DFT results

Compound	Symmetry	Case	Method	Remark	Result
Mo(110) (clean surface)	-	reaction [C6H17N2Si]* + Mo(CO)6 → [C6H17N2Si]Mo(CO)5* + CO at a full inhibitor layer of bis(dimethylamino)dimethylsilane (bound by SiMe2(NMe2)2 → SiC6H17N2* + ½ H2; 2.0 per nm²), slab cell with a surface area of 1.54 nm²	r2SCAN+rVV10	not checked against measurements; an unconfirmed saddle; other bonds change too	ΔETS (vs. separated reactants) 1.56 eV; reaction barrier from the adsorbed state 2.08 eV
gaseous PS2⁺	-	singlet, rearranged, cation of: phosphorus disulfide	ωB97X-D3(BJ)	-	harmonic vibrational frequency of mode 1 of 3 (ascending order) 458 cm^-1; harmonic vibrational frequency of mode 2 of 3 (ascending order) 484 cm^-1; harmonic vibrational frequency of mode 3 of 3 (ascending order) 746 cm^-1
silanol-terminated SiO₂(101) in the α-cristobalite structure, αOH = 4.9 OH/nm² (single silanols only)	-	reaction O-H* + Hf(MeCp)2Me(OMe) → O-Hf(MeCp)Me(OMe)* + MeCpH (first ligand exchange), lateral cell area of 1.63 nm²	transition-state theory on ωB97M-V//r2SCAN+rVV10	r2SCAN+rVV10 missed its lab check on barriers	log10(k/s⁻¹) from the adsorbed state at 100 °C -4.2; log10(k/s⁻¹) from the adsorbed state at 200 °C -0.6; log10(k/s⁻¹) from the adsorbed state at 300 °C 1.7; log10(k/s⁻¹) from the adsorbed state at 400 °C 3.3
a-InGaZnO₄ (cooling rate 270 K/ps)	-	Zn atom (bonded to 4 O; 3.46 Å from the defect) at an O vacancy (charge 0; the missing O was bonded to 1 In and 2 Zn; nearest metals Zn at 1.4 Å, In at 1.7 Å, Zn at 1.8 Å, In at 3.2 Å and Zn at 3.5 Å)	LAK on r2SCAN geometries	such values missed their lab check; a learned potential made the glass; the structure isn't a minimum in HSE06; the sign means little, as η is near 1	nuclear quadrupole coupling constant C_Q of ⁶⁷Zn -17.1 MHz
bare Ir(111) slab	-	surface Ir atom (bonded to H and 9 Ir, and to C and B of the adsorbate; 0.1 Å above the adsorbate-free surface's top heavy atom) beside reacted BMe3 (split into C2H6B (on Ir) and CH3 (on Ir)), at a coverage of 0.98/nm²	r2SCAN ΔSCF on r2SCAN+rVV10 geometries	its lab check passed, but had no case like this; other products may be lower	EB(Ir 4f7/2) (EF = 0, calibrated to one experimental line) 60.66 eV; binding energy offset of the iridium 4f7/2 photoemission peak from the substrate's own peak -0.15 eV; initial-state component of the Ir 4f7/2 binding energy shift with respect to the substrate line -0.18 eV; final-state relaxation term in BE(Ir 4f7/2) − BE(substrate Ir 4f7/2) 0.03 eV
W on In's site with added H near the interface of amorphous Al2O3 on bixbyite In2O3(001)	-	6.6 Å into the bixbyite In2O3 from interface 1	HISS	one site in one model; the passivant doesn't stay bonded at the defect; not checked against measurements	dissociation energy for release of a free H atom, defect charge q = +3 in both initial and final states 2.59 eV; dissociation energy for release of a free H atom, defect charge q = +2 in both initial and final states 1.78 eV; binding energy with respect to free atomic hydrogen for a Fermi level at the conduction-band edge of bixbyite-type In₂O₃ (positive means favourable) 1.92 eV
hydroxylated monoclinic HfO₂(-111) surface with terminal and bridging OH densities of 2.3 and 2.3 nm⁻², respectively	-	reaction OH* + MeSO3H → O3SMe* + H2O (surface group's replacement), lateral cell area of 1.31 nm²	RPBE//r2SCAN+rVV10	not checked against measurements	energy of the separated products relative to the separated reactants -0.59 eV; reaction energy at the most stable site found, from separated reactants to separated products -0.87 eV; E(adsorbed products) − E(separated reactants), before desorption -1.16 eV; energy cost of desorbing the gaseous product from the surface 0.58 eV
the reaction 1/2 [RuCl2(CO)3]2(g) → Ru(s) + Cl2(g) + 3 CO(g)	-	-	ωB97M(2) with measured sublimation enthalpies	the same calculation in ωB97M-V missed its lab check	ΔH(298 K) of reaction 4.51 eV
intact Ge–Ge bond close to the GeO₂/Ge(001) interface	-	1.1 Å into the Ge from interface 1, total charge +1, reaction: Ge-H-Ge → Ge-Ge + H on a nearby anion	r2SCAN + transition-state theory with a kT/h prefactor	one path at one site in one model; more than one step, with one saddle converged; not checked against measurements	log10 of the ZPE-corrected forward rate constant in s⁻¹ at 125 °C 0.5; log10 of the ZPE-corrected forward rate constant in s⁻¹ at 400 °C 5.8
gas-phase reaction Sn(iPr)(NMe2)3 → Sn(NMe2)3 + iPr	-	-	ωB97M(2)//PBE0-D3(BJ)	-	bond dissociation enthalpy, ΔH_298 240.6 kJ/mol
Si(100)-(2×1), with one NH2 and one H on each dimer, and every NH2 on the same side of the row	-	etch step (*Si)2(*SiH)Si(NH2) + HF(g) → (*Si)2(*SiH)SiF + NH3(g) (HF replacing NH2), 1.18 nm² cell	transition-state theory on r2SCAN+rVV10	this method missed its lab check on barriers	log10 of the forward rate per vacant site (s⁻¹) from the gas at a reactant partial pressure of 1 Torr and 600 °C 3.9; log10(k/s⁻¹) for barrier crossing from the adsorbed state at 25 °C 5.0; log10(k/s⁻¹) for barrier crossing from the adsorbed state at 250 °C 8.2; log10(k/s⁻¹) for barrier crossing from the adsorbed state at 600 °C 9.9
uncovered amorphous Al₂O₃ surface	-	reaction Al* + CH3COOH(g) → Al(CH3COO)* + H* (on O) at a top Al atom (originally bonded to 3 O), A = 1.11 nm² per surface cell	HSE06-D3(BJ)//r2SCAN+rVV10	not checked against measurements; one patch of a glass that a learned potential made	ligand-uptake reaction energy -2.79 eV
the reaction Ir(Me-amd)* → Ir(CH3NC(CH2)NCH3)* + H* on Si-terminated IrSi(011) (axes b < a < c)	-	Me-amd: N,N'-dimethylacetamidinate	RPBE//rev-vdW-DF2	-	Ea from the adsorbed reactant 1.47 eV
gas-phase dissociation Zn(NHMe) → Zn + NHMe	-	-	B2GP-PLYP-D3(BJ)//ωB97X-D3(BJ)	not checked against measurements	BDE at 0 K 0.68 eV
a-Hf₂Si₂O₅N₂	-	reaction Si-N + NH3 → Si-NH2 + H-N of one molecule with one Si-N bond, N bound to 3 Si is displaced from Si with 2 O and 2 N ligands, at a single representative 1.69 Å bond forming Si–N–Si angles of 120° and 151°	PBE0-D3(BJ) on r2SCAN+rVV10 geometries	barely checked against measurements; a learned potential made the glass; other bonds change too; probably about 0.2 eV too low, to judge by coupled cluster on molecules; the search is unsure in glasses with a metal; the attacked bond doesn't fully break	energy of the transition state with respect to the separated reactants (free molecule and glass) 2.26 eV
a-In-Zn-O (cation ratio In:Zn = 1:5)	-	Zn atom (neighbours O at 1.90, 2.04 and 2.20 Å; nearest metal Zn at 2.71 Å; 1.8 Å from the defect) with the most spin in its sphere at an O vacancy (charge +1; the missing O was bonded to 4 Zn; nearest metals Zn at 1.8 Å, Zn at 2.1 Å, Zn at 2.3 Å, Zn at 2.6 Å and Zn at 3.6 Å)	HSE06 on r2SCAN geometries	not checked against measurements; a learned potential made the glass; it may ionize in a larger cell; the isotropic part lacks core polarization; this form is never the stable one in HSE06	isotropic HFCC of ⁶⁷Zn 280 MHz; principal ⁶⁷Zn hyperfine coupling constant of smallest magnitude 272 MHz; ⁶⁷Zn hyperfine principal value (intermediate in magnitude) 273 MHz; principal ⁶⁷Zn HFCC (largest in magnitude) 296 MHz
(01-12) surface of InF₃	-	ligand transfer F* + SiCl4 → Cl* + SiFCl3, which hands Cl to a top In atom (originally bonded to 6 F), A = 1.17 nm² per surface cell	HSE06-D3(BJ)//r2SCAN+rVV10	r2SCAN+rVV10 missed its lab check on barriers	energy barrier from the adsorbed state 0.37 eV; apparent activation barrier relative to the separated reactants -0.10 eV; ETS − E_products(ads) 0.99 eV; largest cumulative energy rise from any state to a later one on the reaction and desorption pathway 0.37 eV
LiPdIn₂	Fm-3m	-	r2SCAN	not checked against measurements	EPC constant λ 0.403; transport EPC constant λtr 0.426; logarithmically averaged phonon energy ħω_log 9.45 meV
amorphous In2O3	-	In atom (bonded to 5 O; 2.96 Å from the defect) at an O vacancy holding one H (charge +1; as H on metal; the missing O was bonded to 4 In; nearest metals In at 2.0 Å, In at 2.5 Å, In at 2.6 Å, In at 3.0 Å and In at 3.7 Å)	r2SCAN	such values missed their lab check, which had only other elements; a learned potential made the glass	¹¹⁵In NQCC (C_Q) 308 MHz; η (EFG) 0.34
La-doped wurtzite GaN with La on 33.3% of cation sites	-	(0001) film, +1% epitaxial strain, one Ga₃₂La₁₆N₄₈ SQS supercell	PBEsol	not checked against measurements	static relative permittivity εr normal to c at constant strain 17.99; low-frequency dielectric constant for E ∥ c, clamped cell 21.99
porous organosilicate glass (SiCOH) with two methyl groups to three Si (modelled as Si27C18O45H54)	-	reaction Si-CH3 + HF → Si-F + CH4 of one molecule with one Si-CH3 bond, at one 1.84 Å bond picked for a low transition state, with the attacked Si bonded to O at 1.62, O at 1.62, O at 1.63 and C at 1.84 Å, and the leaving C to H at 1.09, H at 1.09, H at 1.10 and Si at 1.84 Å at angles of 110°, 111° and 111° to the bond	PBE0-D3(BJ) on r2SCAN+rVV10 geometries	barely checked against measurements; the glass is a bond-switching model; probably about 0.2 eV too low, to judge by coupled cluster on molecules	energy of the transition state with respect to the separated reactants (free molecule and glass) 1.46 eV; barrier height from the molecule's lowest-energy configuration adjacent to the bond 1.88 eV
AlMe3 adsorbed on bare wurtzite ZnO(10-10)	-	coverage 0.75 per nm², reacted: split into AlC2H6 (on O and Zn) and CH3 (on Zn), 1 Al-C bond opened	r2SCAN+rVV10	not checked against measurements; counts from the monomer, though the vapour can be largely dimers; other products may be lower	energy of reactive adsorption from the gas phase, negative for exothermic adsorption -2.85 eV
the intrinsic stacking fault on (111) in a random zinc-blende In0.25Ga0.75P alloy	-	without segregation	r2SCAN	-	dilation normal to the fault plane 0.028 Å
individual Cl atom on a suspended single-layer h-BN membrane with an isolated boron monovacancy	-	permeation TS	r2SCAN+rVV10	-	net spin magnetic moment μs 0.00 Bohr magnetons